Task: estimate the r2SCAN result for calcium iridate (R3̄).
Answer: formation energy -1.8 eV per atom

Q: What does r2SCAN+rVV10 give for CeCsPo₂ (R3̄m) (remark: Three compounds that might be among its lowest competing phases, Cs3Ce11Po18 (structure by analogy, space group C2/m, with 32 atoms in its primitive cell), CsCe3Po5 (structure by analogy, space group Pnma, with 36 atoms in its primitive cell) and Ce10Po19 (structure by analogy, space group P4_2/n, with 58 atoms in its primitive cell), went uncalculated, so the energy above the hull may be too low)?
A: The energy above hull is 0.0 meV/atom.

Q: What does r2SCAN give for ZnFe₂La₆ (Immm)?
A: The nearest neighbours (Fe–Fe) is 2.27 Å, the nearest neighbours (La–Fe) is 2.95 Å and the nearest neighbours (La–Zn) is 3.18 Å.

Q: What does HSE06 give for ReK₃H₆ (Fm3̄m)?
A: The theoretical band gap is 1.5 eV.

Q: What does r2SCAN give for Ga₄Pt₄Mg₃ (Immm)?
A: The plasma frequency is 4.70 eV, the rms Fermi velocity is 6.39 ×10⁵ m/s, the resistivity times mean free path is 15.2 ×10⁻¹⁶ Ω m², the lowest plasma frequency is 4.68 eV, the highest plasma frequency is 4.72 eV and the resistivity times mean free path along best axis is 13.7 ×10⁻¹⁶ Ω m².

Q: What does r2SCAN give for NiCr₃ (Cmmm)?
A: The plasma frequency is 2.76 eV, the rms Fermi velocity is 2.23 ×10⁵ m/s, the resistivity times mean free path is 16.3 ×10⁻¹⁶ Ω m², the lowest plasma frequency is 2.29 eV, the highest plasma frequency is 3.31 eV and the resistivity times mean free path along best axis is 11.4 ×10⁻¹⁶ Ω m².

Q: What does r2SCAN give for WNiLa₃O₆S₃ (P6₃/m)?
A: The site moments (Ni) is 0.69 μB and the site moments (S) is 0.05 μB.

Task: estimate the r2SCAN+rVV10 result for MgTlRbI₄ (P2₁/m).
Answer: band centre from the valence band top (filled shells, I 5p) -1.22 eV

Task: estimate the r2SCAN+rVV10 result for TaNiSe3 (P21/m).
Answer: interband ε2 (3 eV) 8.0 and interband ε2 (5 eV) 7.2

Q: What does r2SCAN give for Pt₃BaAs (Cmcm)?
A: The mean Bader basin volume (Ba) is 22.2 Å³, the mean Bader basin volume (Pt) is 21.2 Å³ and the mean Bader basin volume (As) is 16.2 Å³.

Q: What does r2SCAN+U give for AlTi2O4 (I-4)?
A: The electron effective mass is 2.30 electron masses.

Q: What does r2SCAN+U give for Fe₅WP₆O₂₄ (P1)?
A: The electrons per atom (filled shells, O 2p) is 5.1 and the band centre from the valence band top (filled shells, O 2p) is -4.28 eV.